First-principles data

Crystal; Symmetry; Method; Remark; Energy of mixing from InGaS3 and InAlS3 in the R32 structure [meV/atom]
ordered InAl0.5Ga0.5S3; R3; r2SCAN; doubtful: it includes the strain energy of another functional's geometry; -0.538